Simulation summary

1. Ru in P63/mmc, Ta-C pair (Ta on Ru's site and interstitial C), 96-site supercell, 4.55 Å apart, sharing 1 host neighbour, C beside 6 Ru: r2SCAN meta-GGA minimum C-Ru distance 1.99 angstrom